Simulation summary

crystal, space group, functional, remark, bulk-to-shear modulus ratio, longitudinal sound velocity [km/s], vt [km/s], mean acoustic wave velocity [km/s], Debye characteristic temperature [K], minimum lattice thermal conductivity [W/mK]
Ag5Zn, R32, r2SCAN, "metallic, and in good metals electrons carry most of the heat", 4.00, 3.73, 1.62, 1.83, 212, 0.59